Zr solute at the Σ9(221)[1-10] STGB in fcc Rh, A = 0.87 nm² per solute / DFT (PBEsol) (remark: only its sign in r2SCAN was checked against measurements) / Rice-Wang ΔW_sep per solute, no solute migration to a better surface site after cleavage (< 0 embrittling): -0.05 eV
Ga segregated to the Σ3(110) twist grain boundary of bcc Mo, A = 0.84 nm² per solute / DFT (PBEsol) (remark: only its sign in r2SCAN was checked against measurements) / change in Griffith work of interfacial separation per solute atom (Rice-Wang, negative if embrittling), solute at the energetically preferred site on either fracture surface: -1.11 eV
C54 TiSi2(001)/3C-SiC(111) (Si-terminated) coincidence interface with Mg at a substitutional Ti site, interfacial area of 0.59 nm² per solute, 3:7 surface-cell matching, rotated 10.7°, strains of 1.6% and 1% applied to SiC, a the shortest and c the longest lattice axis / DFT (r2SCAN) (remark: this method missed its lab check; an idealized interface, with no sites tried inside the SiC) / Rice-Wang strengthening energy per solute atom (positive = strengthening, negative = embrittling), solute remaining on the TiSi2 surface: -1.13 eV / ΔW_sep/A, solute on the TiSi2 fracture surface: -0.31 J m⁻²
Na at the coincidence interface of Mo(001) with TiN(001), one solute atom per 0.79 nm², matched at 8:9 surface cells, rotated by 45°, TiN strained by -0.7% and -0.7% / DFT (PBEsol) (remark: the same calculation in r2SCAN missed its lab check; an idealized interface, with no sites tried inside the TiN) / Rice-Wang strengthening energy per solute atom (positive = strengthening, negative = embrittling), solute remaining on the TiN surface: -1.06 eV
H solute at the Σ5(310)[001] STGB in bcc W, A = 0.79 nm² per solute / DFT (r2SCAN) (remark: only its sign was checked against measurements) / change in Griffith work of interfacial separation per solute atom (Rice-Wang, negative if embrittling), solute at the energetically preferred site on either fracture surface: -0.70 eV / change in work of separation per unit area (solute at its most stable site on either fracture surface): -0.14 J m⁻²
F segregant at the coincidence interface between Ir(111) and β-Si3N4(0001), areal solute density 1/1.60 nm⁻², commensurate 25:3 surface cells, θ = 30°, ε(Si3N4) = 3.2%, 3.2% / DFT (PBEsol) (remark: the same calculation in r2SCAN missed its lab check; an idealized interface, with no sites tried inside the Si3N4; the fracture surfaces are metastable; includes a transfer of charge that parted faces wouldn't have) / Rice-Wang strengthening energy per solute atom (positive = strengthening, negative = embrittling), solute remaining on the Si3N4 surface: -1.87 eV
Cu substituting for Co at the coincidence interface of B20 CoSi(001) with Ta-terminated WC-type TaN(0001), areal solute density 1/1.54 nm⁻², commensurate 8:21 surface cells, θ = 0°, ε(TaN) = -0.5%, -1.5% / DFT (PBEsol) (remark: the same calculation in r2SCAN missed its lab check; an idealized interface, with no sites tried inside the TaN; the interface was relaxed in a higher electronic state; the conductor would break within itself first) / Rice-Wang strengthening energy per solute atom (positive = strengthening, negative = embrittling), solute remaining on the CoSi surface: -0.54 eV
Ir(111)/double-layer graphene coincidence interface containing Ti, 1 solute per 0.83 nm², 13:16 surface-cell coincidence, twist 13.9°, graphene strain -0.5% and -0.5% / rev-vdW-DF2 (remark: the same calculation in r2SCAN missed its lab check; an idealized interface, with no sites tried inside the graphene) / Rice-Wang cohesion enhancement per segregant atom on the graphene fracture face (negative values indicate embrittlement): 6.73 eV
Ge replacing Al at the (211) twin in θ CuAl2, A = 0.74 nm² per solute / RPBE (remark: not checked against measurements) / change in Griffith work of interfacial separation per solute atom (Rice-Wang, negative if embrittling), solute at the energetically preferred site on either fracture surface: -0.40 eV
Nb substituting for Rh at the Σ3 (111)[1-10] symmetric tilt grain boundary in CsCl-type RhAl, one solute atom per 0.61 nm² / DFT (PBEsol) (remark: not checked against measurements; the fracture surfaces are metastable) / Rice-Wang ΔW_sep per solute, no solute migration to a better surface site after cleavage (< 0 embrittling): 0.61 eV
Mn at the Rh(111)/TiN(111) coincidence interface with N-terminated TiN, areal solute density 1/1.00 nm⁻², commensurate 16:13 surface cells, θ = 13.9°, ε(TiN) = -0.4%, -0.4% / DFT (PBEsol) (remark: the same calculation in r2SCAN missed its lab check; an idealized interface, with no sites tried inside the TiN) / Rice-Wang strengthening energy per solute atom (positive = strengthening, negative = embrittling), solute remaining on the TiN surface: -0.20 eV
Mg_Ni substitutional defect at the Σ5 (310)[001] symmetric tilt GB in NiSi2 (fluorite), A = 0.92 nm² per solute / DFT (r2SCAN) (remark: not checked against measurements; may depend strongly on the coverage; the fracture surfaces are metastable; the cut leaves faces that lie above the crystal's plain ones) / Rice-Wang ΔW_sep per solute, no solute migration to a better surface site after cleavage (< 0 embrittling): -0.82 eV / ΔW_sep per unit area, no solute redistribution after cleavage: -0.14 J m⁻² / free surface segregation energy E_seg (bulk NiSi2 substitutional reference, solute not moved from its as-cleaved site, exothermic negative): -3.87 eV
carbon interstitial at the coincident-site interface joining IrAl(110) to the O-terminated α-quartz-type SiO2(0001) face, areal solute density 1/1.27 nm⁻², commensurate 10:6 surface cells, θ = 0°, ε(SiO2) = 1.4%, -0.6% / DFT (r2SCAN) (remark: this method missed its lab check; an idealized interface, with no sites tried inside the SiO2; the partner has distorted; the host has moments that may be an artifact; the conductor would break within itself first; the fracture surfaces are metastable; the bare oxygen-rich face may have a lower form) / Rice-Wang strengthening energy per solute atom (positive = strengthening, negative = embrittling), solute remaining on the IrAl surface: 0.68 eV / ΔW_sep/A, solute on the IrAl fracture surface: 0.09 J m⁻²
Mo substituting for Al at the Σ11 (113)[1-10] symmetric tilt grain boundary in L12 Al3Sc, one solute atom per 1.11 nm² / RPBE (remark: not checked against measurements) / change in Griffith work of interfacial separation per solute atom (Rice-Wang, negative if embrittling), solute at the energetically preferred site on either fracture surface: 0.26 eV
Nb segregant at the coincidence interface between Rh(111) and β-Si3N4(0001), areal solute density 1/1.56 nm⁻², commensurate 25:3 surface cells, θ = 30°, ε(Si3N4) = 2%, 2% / DFT (r2SCAN) (remark: this method missed its lab check; an idealized interface, with no sites tried inside the Si3N4; the host has moments that may be an artifact; the fracture surfaces are metastable) / solute-induced change in the work of separation per solute atom in the Rice-Wang model, solute on the Rh side after fracture (negative = embrittling): 0.08 eV / change in ideal work of separation per area, solute remaining on the Rh surface: 0.01 J m⁻²
zinc at the coincidence-lattice interface between the (0001) face of Ru and the (001) face of TiN, areal solute density 1/1.01 nm⁻², commensurate 16:11 surface cells, θ = 4.3°, ε(TiN) = 3.1%, -0.2% / DFT (r2SCAN) (remark: this method missed its lab check; an idealized interface, with no sites tried inside the TiN) / solute-induced change in the work of separation per solute atom in the Rice-Wang model, solute on the Ru side after fracture (negative = embrittling): -0.24 eV / change in ideal work of separation per area, solute remaining on the Ru surface: -0.04 J m⁻²
nickel at the coincidence-lattice interface between Cu(111) and the N-terminated (000-1) face of wurtzite-structure AlN, areal solute density 1/0.72 nm⁻², commensurate 13:9 surface cells, θ = 13.9°, ε(AlN) = -2.2%, -2.2% / DFT (PBEsol) (remark: the same calculation in r2SCAN missed its lab check; an idealized interface, with no sites tried inside the AlN; the cell's two interfaces act on each other across the thin layer; the conductor would break within itself first; the fracture surfaces are metastable) / solute-induced change in the work of separation per solute atom in the Rice-Wang model, solute on the Cu side after fracture (negative = embrittling): 0.05 eV
interfacial Sn at the coincidence boundary between Ru(0001) and α-Al2O3(0001) terminated by Al, areal solute density 1/0.76 nm⁻², commensurate 3:1 surface cells, θ = 30°, ε(Al2O3) = -1.6%, -1.6% / DFT (r2SCAN) (remark: this method missed its lab check; an idealized interface, with no sites tried inside the Al2O3; the cell's two interfaces act on each other across the thin layer; a lower structure may exist; a lower, rearranged form isn't counted) / solute-induced change in the work of separation per solute atom in the Rice-Wang model, solute on the Ru side after fracture (negative = embrittling): -2.49 eV / change in ideal work of separation per area, solute remaining on the Ru surface: -0.52 J m⁻²
Ti substituting for Ni at the NiAl(110)/Si-terminated 3C-SiC(111) coincidence interface, areal solute density 1/1.16 nm⁻², commensurate 10:14 surface cells, θ = 10.9°, ε(SiC) = 1.4%, -0.6% / DFT (PBEsol) (remark: the same calculation in r2SCAN missed its lab check; an idealized interface, with no sites tried inside the SiC; includes a transfer of charge that parted faces wouldn't have) / Rice-Wang strengthening energy per solute atom (positive = strengthening, negative = embrittling), solute remaining on the SiC surface: 1.23 eV
hydrogen at the [1-10] tilt Σ11 (113) symmetric coincidence-site-lattice grain boundary in FCC Au, A = 0.71 nm² per solute / DFT (r2SCAN) (remark: only its sign was checked against measurements) / Rice-Wang ΔW_sep per solute, no solute migration to a better surface site after cleavage (< 0 embrittling): -0.50 eV / ΔW_sep per unit area, no solute redistribution after cleavage: -0.11 J m⁻²
Sn substituting for Co at the Si-terminated CoSi2(111)/bilayer graphene coincidence interface, 1 solute per 1.10 nm², 3:7 surface-cell coincidence, twist 10.9°, graphene strain 0.1% and 0.1% / RPBE+D4 (remark: the same calculation in r2SCAN missed its lab check; an idealized interface, with no sites tried inside the graphene) / Rice-Wang strengthening energy per solute atom (positive = strengthening, negative = embrittling), solute remaining on the CoSi2 surface: -0.39 eV
substitutional Co on Si sites at the (101) twin boundary of C54-TiSi2, areal solute density 1/0.80 nm⁻², indices referred to a cell with a < b < c / DFT (PBEsol) (remark: not checked against measurements) / Rice-Wang ΔW_sep per solute, no solute migration to a better surface site after cleavage (< 0 embrittling): -0.63 eV
Mn substituting for Cu at the coincidence interface of Al-terminated θ-CuAl2(001) with Ti(0001), solute coverage 1 atom per 1.08 nm², 3:15 coincidence cell, 15° rotation, Ti strained 0.1% and -3.6% / RPBE (remark: the same calculation in r2SCAN missed its lab check; an idealized interface, with no sites tried inside the Ti; the partner has distorted; the interface was relaxed in a higher electronic state; the conductor would break within itself first; the fracture surfaces are metastable) / Rice-Wang strengthening energy per solute atom (positive = strengthening, negative = embrittling), solute remaining on the CuAl2 surface: -0.05 eV
substitutional Ru (for Al) at the Al3Sc/wurtzite-AlN (111)/(000-1) coincidence interface, AlN N-terminated, areal solute density 1/1.16 nm⁻², commensurate 4:13 surface cells, θ = 13.9°, ε(AlN) = 3.2%, 3.2% / RPBE (remark: the same calculation in r2SCAN missed its lab check; an idealized interface, with no sites tried inside the AlN; the conductor would break within itself first; the fracture surfaces are metastable) / Rice-Wang strengthening energy per solute atom (positive = strengthening, negative = embrittling), solute remaining on the Al3Sc surface: 0.49 eV